Within r²SCAN, an In atom (bonded to 5 O; 3.86 Å from the defect) at interstitial H (charge -1; as a hydroxyl; nearest metals In at 2.7 Å, In at 2.7 Å, In at 2.9 Å, In at 3.1 Å and Zn at 3.1 Å) in a-In-Zn-O (cation ratio In:Zn = 1:1) (remark: such values missed their lab check, which had only other elements; a learned potential made the glass; it may ionize in a larger cell; metals trap two of the electrons, and in HSE06 such forms are almost never as stable as charge +1; includes a lasting rearrangement of the glass) is found to have a ¹¹⁵In quadrupolar coupling constant C_Q of 307 MHz and an EFG tensor asymmetry of 0.87.
An In atom (bonded to 6 O; to 5 O without the defect; 2.52 Å from the defect) at interstitial H (charge +1; as a hydroxyl; nearest metals In at 2.5 Å, In at 2.6 Å, In at 2.7 Å, In at 2.8 Å and In at 3.0 Å) in a-In2O3 was studied in r²SCAN (remark: such values missed their lab check, which had only other elements; a learned potential made the glass), where its ¹¹⁵In quadrupolar coupling constant C_Q equals 303 MHz and its EFG tensor asymmetry equals 0.15.
An In atom (neighbours O at 2.11, 2.12, 2.18 and 2.47 Å; H at 1.76 Å; nearest metal Zn at 3.30 Å; 1.76 Å from the defect) at an O vacancy holding two H (charge 0; as two H on metals; the missing O was bonded to 1 In, 1 Ga and 2 Zn; nearest metals Ga at 1.9 Å, Zn at 2.2 Å, In at 2.4 Å, Zn at 2.5 Å and Ga at 3.5 Å) in a-InGaZnO4 cooled at a rate of 3 × 10¹² K/s was studied in LAK on r2SCAN geometries (remark: such values missed their lab check, which had only other elements; a learned potential made the glass), where its ¹¹⁵In quadrupolar coupling constant C_Q equals 397 MHz and its EFG tensor asymmetry equals 0.26.
An In atom (bonded to 5 O; 3.68 Å from the defect) at interstitial H (charge -1; as H on metal; nearest metals In at 1.8 Å, In at 2.0 Å, Ga at 3.2 Å, In at 3.3 Å and Zn at 3.5 Å) in amorphous In-Ga-Zn oxide (In:Ga:Zn = 10:1:1) was studied in r²SCAN (remark: such values missed their lab check, which had only other elements; a learned potential made the glass; usually not the lowest form at this charge), where its ¹¹⁵In quadrupolar coupling constant C_Q equals -163 MHz and its EFG tensor asymmetry equals 0.61.